Simulation summary

BaIr6Al12 (R-3m)
functional: r2SCAN meta-GGA
states at the Fermi level: 0.28 per eV per atom

La3Ru4Ge4 (I-43m)
functional: r2SCAN meta-GGA
states at the Fermi level: 0.84 per eV per atom

Y2PtCu3 (Pmm2)
functional: r2SCAN meta-GGA
states at the Fermi level: 0.62 per eV per atom

Y3GaAl2 (P-3m1)
functional: r2SCAN meta-GGA
states at the Fermi level: 0.33 per eV per atom

Mg2Ga7 (P-31m)
functional: r2SCAN meta-GGA
states at the Fermi level: 0.32 per eV per atom

Sc2Pt4Si3 (Cmce)
functional: r2SCAN meta-GGA
states at the Fermi level: 0.31 per eV per atom

Ca3Zn2Ge4 (C2/m)
functional: r2SCAN meta-GGA
states at the Fermi level: 0.17 per eV per atom

Rh14IrCu (Amm2)
functional: r2SCAN meta-GGA
states at the Fermi level: 1.41 per eV per atom

Eu2Pt3Sn5 (Cmc2_1)
functional: r2SCAN meta-GGA
states at the Fermi level: 0.48 per eV per atom

La3YBi5 (P6_3/mcm)
functional: r²SCAN+rVV10
states at the Fermi level: 0.37 per eV per atom

Ti6AlBi2 (P-62m)
functional: r2SCAN meta-GGA
states at the Fermi level: 0.25 per eV per atom

Na2AuSb2 (C2/m)
functional: r²SCAN+rVV10
states at the Fermi level: 0.30 per eV per atom

BaSrMg2Sn2 (P-3m1)
functional: r2SCAN meta-GGA
states at the Fermi level: 0.099 per eV per atom

ordered Hf1.5Zr0.5Co (Fmm2)
functional: r2SCAN meta-GGA
states at the Fermi level: 0.70 per eV per atom

Pd5Au2Ga (I4/mmm)
functional: r2SCAN meta-GGA
states at the Fermi level: 0.75 per eV per atom

NaLuCu2P2 (P-3m1)
functional: r2SCAN meta-GGA
states at the Fermi level: 0.11 per eV per atom

Mg5In2Ga (I4/mmm)
functional: r2SCAN meta-GGA
states at the Fermi level: 0.33 per eV per atom

Sc2Mg2Ag2CdTl (P-4m2)
functional: r2SCAN meta-GGA
states at the Fermi level: 0.32 per eV per atom

La2Mn3Cu9As7 (P-6)
functional: r2SCAN meta-GGA
states at the Fermi level: 0.068 per eV per atom

Pd7In5 (C2/m)
functional: r2SCAN meta-GGA
states at the Fermi level: 0.35 per eV per atom

CuMnGeS4 (Imma)
functional: r2SCAN meta-GGA
states at the Fermi level: 0.34 per eV per atom

BaPdAg (P-6m2)
functional: r2SCAN meta-GGA
states at the Fermi level: 0.34 per eV per atom

LaRhIn5 (P4/mmm)
functional: r2SCAN meta-GGA
states at the Fermi level: 0.33 per eV per atom

Sr2Ir (Fm-3m)
functional: r2SCAN meta-GGA
states at the Fermi level: 1.02 per eV per atom

FePd4Ag2 (R-3m)
functional: r2SCAN meta-GGA
states at the Fermi level: 0.61 per eV per atom

YAuIn2 (P4/mmm)
functional: r2SCAN meta-GGA
states at the Fermi level: 0.43 per eV per atom

Ba7Ga10 (R-3m)
functional: r2SCAN meta-GGA
states at the Fermi level: 0.35 per eV per atom

BaLa8Ir5 (C2/m)
functional: r2SCAN meta-GGA
states at the Fermi level: 0.73 per eV per atom

MAX-phase Zr2InN
functional: r2SCAN meta-GGA
states at the Fermi level: 0.40 per eV per atom

Ti6RuSb2 (P-62m)
functional: r2SCAN meta-GGA
states at the Fermi level: 0.81 per eV per atom

Mg3Hf5 (Pmm2)
functional: r2SCAN meta-GGA
states at the Fermi level: 0.65 per eV per atom

Ti2Cr4C3As3 (C2/c)
functional: r2SCAN meta-GGA
states at the Fermi level: 0.33 per eV per atom